rev-vdW-DF2 predicts that the reaction NHN* → NH* + N* on Ru(0001) (remark: this method missed its lab check) has an activation barrier relative to the adsorbed reactant of 0.62 eV.

RPBE//rev-vdW-DF2 predicts that the elementary step Al(CH3)2Cl* + * → Al(CH3)Cl* + CH3* on Mo(111) has an activation barrier relative to the adsorbed reactant of 0.57 eV and an apparent activation barrier, referenced to the gas-phase reactant of -1.53 eV.